Computed values

Within TASK, Ta2O5 (Cmmm, #65) is found to have a calculated band gap of 3.21 eV. As measured, Ta2O5 (phase not stated) has a band gap of 4.0 eV (n-type).
GeCl4 (I-42m) was studied in SCAN+rVV10, where its calculated band gap equals 4.50 eV.